Calculated properties

W4Ge3Si5 [Cm], +3.6% biaxial strain in the (010) plane, other dimensions held | AM05 | mean density of states in a window of roughly ±0.4 eV centred on E_F: 0.228 states/eV per atom | strain energy E_s: 58.98 meV atom⁻¹ | half-trace of the in-plane stress tensor (compression negative): 16.78 GPa
BaAuCu2 [R-3m, #166] | DFT-PBEsol (remark: without LO-TO splitting) | top zone-centre optical mode: 187 1/cm
PtNi6Ge [P-6m2, #187], treated as non-magnetic | DFT-r2SCAN | mean density of states in a window of roughly ±0.2 eV centred on E_F: 1.741 states/eV per atom | energy with respect to the ferromagnetically initialized state: 23.49 meV per Ni atom
ErCuGe [P6_3/mmc, #194] | DFT-PBEsol | mean density of states in a window of roughly ±0.2 eV centred on E_F: 2.506 states/eV per atom | spin polarization near the Fermi level: -88.19 % | largest on-site spin moment: 2.562 μB
LiLa2AuO2S2 [P-4m2, #115] | RS-DDH | theoretical smallest valence-to-conduction band gap at the same k-point: 2.583 eV
ilmenite-type zinc metagermanate, (11-20) biaxial strain, ε = -2.25% | DFT-HSE06 | theoretical smallest valence-to-conduction band gap at the same k-point: 4.691 eV | median energy of optical transitions: 12.52 eV
SrCu4Sn [F-43m, #216] | DFT-PBEsol | G_H: 38.71 GPa | VRH Young's modulus: 101.8 GPa | single-crystal elastic constant C11: 128.8 GPa | single-crystal elastic constant C12: 72.88 GPa | single-crystal elastic constant C44: 48.14 GPa | Poisson's ratio (Voigt–Reuss–Hill average): 0.315
TaSn3SSe7 [P3m1, #156] | r²SCAN+D3(BJ) | volume: 25 Å^3/atom
KMgBiI6 [P312, #149] | PET-OMAD-S (machine-learned potential) | bulk modulus B: 11 GPa
CdHg2Te3 [F222, #22] | optPBE-vdW | mean density of states in a window of roughly ±0.2 eV centred on E_F: 0.401 states/eV per atom
VNO2F6 [Cmmm, #65], external pressure of 2 GPa | DD-r²SCANH | theoretical VBM–CBM gap: 7.5 eV
Sn2GeZnS4 [Pm, #6] | rVV10 | volume: 25 Å^3/atom
In4Se5S3 [Cm], Cm order with 44% unlike pairs | vdW-DF2 (remark: doubtful: it includes the strain energy of another functional's geometry) | formation enthalpy: -0.3 eV/atom
C2H7N3O2 [P-1, #2], (010) biaxial strain, ε = +1.2% | r²SCAN+D3(BJ) (remark: doubtful) | m_h* (harmonic average over directions): 3.563 m_0
Ca2CrP3 [P-1, #2], (001) biaxial strain, ε = -1% | PBEsol+DMFT | long-time d-shell moment in the paramagnet (maximum over sites): 0.480 μB | max. instantaneous d moment: 2.011 μB | mass enhancement m*/m: 1.352
Ba4PbSeI2 [P2/m, #10], (001) biaxial strain, ε = -3% | DFT-PBEsol | reflectivity at 589 nm: 23.45 % | optical constant n at 589 nm: 2.318 | extinction coefficient κ (λ = 589 nm): 1.050 | optical constant n at 193 nm: 1.604 | extinction coefficient κ (λ = 193 nm): 1.511
CsAgO [I4/mmm, #139], same cell size and shape as CsAuO | PET-OMAD-S (machine-learned potential) | G_H: 12.12 GPa | VRH Young's modulus: 31.68 GPa | single-crystal elastic constant C11: 50.35 GPa | single-crystal elastic constant C12: 23.41 GPa | single-crystal elastic constant C13: 13.23 GPa | single-crystal elastic constant C33: 47.74 GPa
Hf2ZrPd4Ge2Si2 [Immm, #71] | DFT-PBEsol | Debye temperature (elastic): 387.8 K
Mg3WPd12 [P4/mmm], at 12 GPa | MACE-MPA-0 (machine-learned potential) | volume: 15 Å^3/atom
MnCoPd2Cu8 [I4mm, #107] | DFT-HSE06 | mean density of states in a window of roughly ±0.4 eV centred on E_F: 0.269 states/eV per atom | spin polarization near the Fermi level: -21.94 % | largest on-site spin moment: 4.189 μB
Ni2AgCu5 [C2/m, #12], uniaxially strained by +1% along [001] | DFT-PBEsol | magnetic moment per atom: 0.0 μB/atom
FeIrPtGa [F-43m, #216] | DFT-PBEsol (remark: without LO-TO splitting) | top zone-centre optical mode: 209 1/cm
Ni3Au2Ga [Cmmm] | PET-OMat-S (machine-learned potential) | bulk modulus B: 160 GPa
Al4B3N6P [R3m, #160] | PET-OMat-S (machine-learned potential) | volume: 10 Å^3/atom